Calculated properties

Task: estimate the PBEsol on r²SCAN geometries result for Rh solute in Ni2Si (Pnma) (rich limits set by the pure elements or spontaneous vacancies, ignoring other compounds) (remark: not checked against measurements).
Answer: equilibrium activation energy for diffusion by the interstitial mechanism, relative to its most stable site (Ni-rich limit) 4.74 eV and equilibrium activation energy for diffusion by the interstitial mechanism, relative to its most stable site (Si-rich limit) 5.68 eV

Q: What does optB86b-vdW on r²SCAN geometries give for Os solute in MoSi2 (I4/mmm) (rich limits set by the pure elements or spontaneous vacancies, ignoring other compounds) (remark: not checked against measurements; may not be converged with the cell's size; this route is in doubt)?
A: The equilibrium activation energy for diffusion by the interstitial mechanism, relative to its most stable site (Mo-rich limit) is 7.29 eV and the equilibrium activation energy for diffusion by the interstitial mechanism, relative to its most stable site (Si-rich limit) is 8.67 eV.

Task: estimate the RPBE on r²SCAN geometries result for Ti solute in Mo3Si (Pm-3n) (rich limits set by the pure elements or spontaneous vacancies, ignoring other compounds) (remark: not checked against measurements).
Answer: equilibrium activation energy for diffusion by the interstitial mechanism, relative to its most stable site (Mo-rich limit) 8.03 eV and equilibrium activation energy for diffusion by the interstitial mechanism, relative to its most stable site (Si-rich limit) 8.44 eV

Q: What does PBEsol on r²SCAN geometries give for dissolved Ag in TiSi (Pnma) (rich limits set by the pure elements or spontaneous vacancies, ignoring other compounds) (remark: not checked against measurements)?
A: The equilibrium activation energy for diffusion by the interstitial mechanism, relative to its most stable site (Ti-rich limit) is 5.89 eV and the equilibrium activation energy for diffusion by the interstitial mechanism, relative to its most stable site (Si-rich limit) is 5.10 eV.

Q: What does optB86b-vdW on r²SCAN geometries give for In solute in W2C (P-31m) (rich limits set by the pure elements or spontaneous vacancies, ignoring other compounds) (remark: not checked against measurements)?
A: The equilibrium activation energy for diffusion by the interstitial mechanism, relative to its most stable site (W-rich limit) is 5.80 eV and the equilibrium activation energy for diffusion by the interstitial mechanism, relative to its most stable site (C-rich limit) is 5.88 eV.

Q: What does optB86b-vdW on r²SCAN geometries give for Nb solute in ZrSi2 (Cmcm) (rich limits set by the pure elements or spontaneous vacancies, ignoring other compounds) (remark: not checked against measurements)?
A: The equilibrium activation energy for diffusion by the interstitial mechanism, relative to its most stable site (Zr-rich limit) is 3.99 eV and the equilibrium activation energy for diffusion by the interstitial mechanism, relative to its most stable site (Si-rich limit) is 5.46 eV.

Task: estimate the PBEsol on r²SCAN geometries result for dissolved In in HfC (Fm-3m) (rich limits set by the pure elements or spontaneous vacancies, ignoring other compounds) (remark: not checked against measurements).
Answer: equilibrium activation energy for diffusion by the interstitial mechanism, relative to its most stable site (Hf-rich limit) 7.86 eV and equilibrium activation energy for diffusion by the interstitial mechanism, relative to its most stable site (C-rich limit) 8.64 eV

Task: estimate the RPBE on r²SCAN geometries result for Mg solute in IrO2 (P4_2/mnm) (rich limits set by the pure elements or spontaneous vacancies, ignoring other compounds) (remark: not checked against measurements; this route is in doubt).
Answer: equilibrium activation energy for diffusion by the interstitial mechanism, relative to its most stable site (Ir-rich limit) 3.90 eV and equilibrium activation energy for diffusion by the interstitial mechanism, relative to its most stable site (O-rich limit) 5.72 eV

Q: What does optB86b-vdW on r²SCAN geometries give for Be solute in Ta (P4_2/mnm) (remark: the same calculation in r2SCAN missed its lab check)?
A: The equilibrium interstitial diffusion activation energy Q, measured from its lowest-energy site is 1.92 eV.

Task: estimate the r2SCAN meta-GGA result for Rh solute in Ti5Si3 (P6_3/mcm) (rich limits set by the pure elements or spontaneous vacancies, ignoring other compounds) (remark: not checked against measurements; this route is in doubt).
Answer: equilibrium activation energy for diffusion by the interstitial mechanism, relative to its most stable site (Ti-rich limit) 1.85 eV and equilibrium activation energy for diffusion by the interstitial mechanism, relative to its most stable site (Si-rich limit) 2.19 eV

Task: estimate the optB86b-vdW on r²SCAN geometries result for Mn solute in Nb (Im-3m) (remark: the same calculation in r2SCAN missed its lab check; this route is in doubt).
Answer: equilibrium interstitial diffusion activation energy Q, measured from its lowest-energy site 2.28 eV

Q: What does r2SCAN meta-GGA give for Li solute in W (Pm-3n) (remark: this method missed its lab check)?
A: The equilibrium interstitial diffusion activation energy Q, measured from its lowest-energy site is 3.57 eV.